First-principles data

Tl2SbBi (space group No. 115); r²SCAN; N(E) within ~0.4 eV of E_F: 0.181 states/eV per atom
Co2PtPd (space group No. 123), no spin; r²SCAN; N(E) within ~0.4 eV of E_F: 2.086 states/eV per atom
TaS2 (tantalum disulfide) (space group No. 187), on the lattice of TaSe2; BEEF-vdW; N(E) within ~0.4 eV of E_F: 0.678 states/eV per atom
Mn2Fe2Al7 (space group No. 12); BEEF-vdW; N(E) within ~0.4 eV of E_F: 0.637 states/eV per atom; spin polarisation in the vicinity of the Fermi level: -21.26 %; largest on-site spin moment: 1.835 μ_B